Calculated properties

Formula & Symmetry & Theory & Result \\
\hline
Mg6AlSn & P4/mmm & r²SCAN & atomic volume 21 A^3/atom \\
TiPdCu & Pnma & r²SCAN & R at λ = 450 nm 48 %; R at λ = 550 nm 49 %; R at λ = 633 nm 49 %; R at λ = 650 nm 49 % \\